According to LAK on r²SCAN geometries, an O atom (bonded to 1 In, 1 Ga and 2 Zn at 1.87 to 2.19 Å) in low-density a-InGaZnO4 (ρ = 5.24 g/cm³) (quenched structure 2, no defects) (remark: such values missed their lab check; a learned potential made the glass) has a nuclear quadrupole coupling constant C_Q of ¹⁷O of -2.22 MHz.